DFT results

At the GGA-PBE level, a neutral Zn monovacancy (next to 4 Se) in Zn$_3$SSe$_2$ (P6$_3$mc) (36-atom simulation cell) shows an average nearest-neighbor outward relaxation at the defect site of -0.138 Å and a maximum displacement of a host atom from its unrelaxed position of 0.153 Å. According to GGA-PBEsol, the (001) surface of MnP-type PdGe (Pnma) (9.3 Å film) has a DOS within ~0.2 eV of E$_F$ of 0.496 states/eV per atom. At the GGA-PBE level, a (1 1 1)-oriented surface of fcc Co (film thickness 16.0 Å) shows a DOS within ~0.2 eV of E$_F$ of 0.992 states/eV per atom, a spin polarization ratio near the Fermi energy of -68.80 % and a maximum atom-resolved spin moment of 1.755 Bohr magnetons. At the PET-MAD-S 1.6 (machine-learned potential) level, AgAu$_3$In$_4$N$_4$I$_4$ (C2) shows a volume per atom of 24.3 A^3/atom.